Calculated properties

H-terminated Si(111) (one H per surface Si) after addition of 3.5 HF per nm², recoil ejection of H from the surface, 4.511 eV primary knock-on atom H in the topmost position, 1 H–Si bond to the slab, directed along the normal toward vacuum, 1.15 nm² cell, 0 K, one simulation by r²SCAN molecular dynamics -> H restoring force (t = 1.87 fs) 2.20 eV/Å, H restoring force (t = 4.01 fs) 2.77 eV/Å, H restoring force (t = 6.72 fs) 1.88 eV/Å, H restoring force (t = 10.25 fs) 0.89 eV/Å, H restoring force (t = 16.19 fs) 0.35 eV/Å
initially bare Mo(110), then modified (added H: 14.3 per nm²), recoil ejection of H from the surface, kick along the outward normal to the H atom, which has 3 H-Mo bonds to the surface and is outermost, 0.84 nm² cell at 0 K, one trajectory after a recoil of 3.303 eV by r²SCAN molecular dynamics -> H restoring force (t = 2.2 fs) 1.78 eV/Å, H restoring force (t = 4.77 fs) 2.07 eV/Å, H restoring force (t = 8.28 fs) 1.68 eV/Å, H restoring force (t = 12.55 fs) 0.57 eV/Å, H restoring force (t = 21.03 fs) 0.19 eV/Å